DFT (PBEsol) gives CdMg2ZnO4 (space group Amm2) an arithmetic mean of the Voigt and Reuss shear moduli of 27.77 GPa, a modulus of elasticity (Hill average) of 76.92 GPa, a max. Γ phonon freq. (computed cell) of 590.0 1/cm, an E_mix (ref. CdZn3O4 and CdMg3O4, both Amm2) of 0.192 meV atom⁻¹, a Voigt-Reuss-Hill Poisson ratio ν_VRH of 0.385 and a polycrystalline longitudinal sound velocity of 5.764 km/s. SevenNet-l3i5+D3(BJ) (machine-learned potential) gives monoclinic GeSn3O8 (space group P2/m) an arithmetic mean of the Voigt and Reuss shear moduli of 90.95 GPa and a modulus of elasticity (Hill average) of 235.2 GPa. MACE-MPA-0 (machine-learned potential) gives W3Mo4 (space group C2/m) an arithmetic mean of the Voigt and Reuss shear moduli of 130.8 GPa, a modulus of elasticity (Hill average) of 347.2 GPa, a Voigt-Reuss-Hill Poisson ratio ν_VRH of 0.327, a polycrystalline longitudinal sound velocity of 6.031 km/s, a transverse elastic wave velocity in the polycrystal of 3.055 km/s and an elastic Debye temperature θD of 406.1 K. PET-OMat-S (machine-learned potential) predicts that MnV3Fe4Co4Si4 (space group P-43m) has an arithmetic mean of the Voigt and Reuss shear moduli of 99.59 GPa, a modulus of elasticity (Hill average) of 260.3 GPa, a max. Γ phonon freq. (computed cell) of 398.6 1/cm, an E_mix (ref. VFeCoSi and MnFeCoSi, both F-43m) of -3.394 meV atom⁻¹, a Voigt-Reuss-Hill Poisson ratio ν_VRH of 0.307 and a polycrystalline longitudinal sound velocity of 7.029 km/s. DFT (PBEsol) predicts that triclinic BPS3O (space group P1) has an arithmetic mean of the Voigt and Reuss shear moduli of 35.52 GPa, a modulus of elasticity (Hill average) of 83.84 GPa, a max. Γ phonon freq. (computed cell) of 908.9 1/cm, an E_mix (ref. BPO4 and BPS4, both I-4) of 100.3 meV atom⁻¹, a Voigt-Reuss-Hill Poisson ratio ν_VRH of 0.180 and a polycrystalline longitudinal sound velocity of 5.985 km/s. DFT (PBEsol) predicts that monoclinic SnSiGe2 (space group Cm) has an arithmetic mean of the Voigt and Reuss shear moduli of 29.57 GPa, a modulus of elasticity (Hill average) of 75.91 GPa, an E_mix (ref. SnSi3 and SnGe3, both Fmm2) of 8.021 meV atom⁻¹, a Voigt-Reuss-Hill Poisson ratio ν_VRH of 0.284, a Vickers hardness (empirical model) of 4.465 GPa and a polycrystalline longitudinal sound velocity of 4.595 km/s. EAM (force field) gives monoclinic PdNi2 (space group C2/c) an arithmetic mean of the Voigt and Reuss shear moduli of 49.49 GPa, a modulus of elasticity (Hill average) of 133.6 GPa, a Voigt-Reuss-Hill Poisson ratio ν_VRH of 0.349, a polycrystalline longitudinal sound velocity of 4.630 km/s, a transverse elastic wave velocity in the polycrystal of 2.227 km/s and an elastic Debye temperature θD of 321.9 K. DFT (PBE) gives KNaTaAsO6 (space group F-43m) an arithmetic mean of the Voigt and Reuss shear moduli of 127.0 GPa, a modulus of elasticity (Hill average) of 308.5 GPa, a max. Γ phonon freq. (computed cell) of 857.3 1/cm and an E_mix (ref. Na2TaAsO6 and K2TaAsO6, both R-3) of 9.639 meV atom⁻¹.